* a-InGaZnO₄, Ga atom (bonded to 6 O; 3.82 Å from the defect) at interstitial H (charge -1; as a hydroxyl; nearest metals Ga at 2.3 Å, Ga at 2.4 Å, Ga at 2.7 Å, Zn at 2.7 Å and Zn at 2.7 Å): DFT-r2SCAN (remark: such values missed their lab check; a learned potential made the glass; the structure isn't a minimum in HSE06; it may ionize in a larger cell; metals trap two of the electrons, and in HSE06 such forms are almost never as stable as charge +1; includes a lasting rearrangement of the glass) quadrupole interaction constant C_Q of the ⁷¹Ga nucleus -15.6 MHz, asymmetry ηQ of the quadrupole coupling tensor 0.77